Computed values

An O atom (bonded to 3 In, 1 Ga and 1 Zn; to 2 In, 1 Ga and 1 Zn without the defect; 3.92 Å from the defect) at interstitial H (charge -1; as a hydroxyl; nearest metals Zn at 2.6 Å, Ga at 2.7 Å, In at 2.7 Å, Zn at 2.8 Å and Ga at 2.8 Å) in amorphous InGaZnO4 was studied in LAK on r²SCAN geometries (remark: such values missed their lab check; a learned potential made the glass; metals trap two of the electrons, and in HSE06 such forms are almost never as stable as charge +1), where its ¹⁷O quadrupole coupling C_Q (eQV_zz/h) equals -2.75 MHz.